First-principles data

DFT-PBE predicts that HfTaC2 in P4/mmm (on the lattice of TiTaC2) has a DOS within ~0.2 eV of EF of 0.252 states/eV per atom and an average vF of 8.307 10⁵ m/s.
PW91 predicts that trigonal ordered Sn0.375Ge0.625 in #156 (+1.5% uniaxial deformation along [11-20]) has a DOS within ~0.2 eV of EF of 0.118 states/eV per atom.